DFT results

Compound	Symmetry	Theory	Field gradient Vzz (Pd) [×10²¹ V/m²]	Field gradient's asymmetry (Pd)	Quadrupole coupling size (Pd) [MHz]	Highest NQR line (Pd) [MHz]	Field gradient Vzz (Ga) [×10²¹ V/m²]	Field gradient's asymmetry (Ga)
Ga₂Mg₃Pd₂	R-3m	r²SCAN	5.08	0.00	81.0	24.3	9.57	0.00